Simulation summary

According to LDA, a (10-10)-oriented film of GaF3 (t ≈ 7 Å, outermost F atoms replaced with Br) has an ionization potential of 7.72 eV.

At the MACE-MPA-0 (machine-learned potential) level, MgLa2SnO6 (No. 148) shows a volume of 13.1 Å³ per atom.

According to HSE06, Cu5Zn4In (P4/mmm) has a density of states within about 0.4 eV of the Fermi level of 0.187 states/eV per atom.

According to LDA, the Ag_Mg defect (site 1 of 3) in Mg3Zr2Ga3 (No. 47) (1 in every 12 substituted) has a density of states within about 0.4 eV of the Fermi level of 0.356 states/eV per atom.

At the rVV10 level, Sn3S5Se (No. 157) shows a lowest optical phonon at the zone centre (negative if imaginary) of 60.86 cm⁻¹.

According to PBEsol, the Ga_In defect in Nb3In (No. 123) (1 in every 8 substituted) has a density of states within about 0.4 eV of the Fermi level of 0.659 states/eV per atom.

According to HSE06, the V_Pd^0 defect in PdNF (No. 2) (36-atom host supercell, chemical potentials taken from the elemental phases) (remark: doubtful: it includes the strain energy of another functional's geometry) has a defect formation energy of 0.42 eV.

According to HSE06, the V_N^0 defect (next to 2 Ga and 4 Sc) in ordered Sc0.5Ga0.5N (No. 12) (32-atom host supercell, chemical potentials taken from the elemental phases) (remark: doubtful: it includes the strain energy of another functional's geometry) has a defect formation energy of 3.60 eV.

According to PBEsol+DMFT, the (11-20) surface of SrVZnF6 (No. 149) (film thickness 5.4 Å) has a largest lasting moment of a d shell in the paramagnet of 2.974 μB and a largest instantaneous moment of a d shell of 3.004 μB.

According to r2SCAN, the (11-20) surface of VTlF2 (No. 166) (film thickness 9.8 Å) has a net moment of 0.76 μB per atom.

According to LDA, the Si_Ge defect in Y4Ge2N (No. 139) (1 in every 10 substituted) has a density of states within about 0.4 eV of the Fermi level of 0.599 states/eV per atom.

At the HSE06 level, the V_Sn^0 defect (site 1 of 2) in Mg4GaSn3 (No. 123) (32-atom host supercell, chemical potentials taken from the elemental phases) (remark: doubtful: it includes the strain energy of another functional's geometry) shows a defect formation energy of 0.27 eV.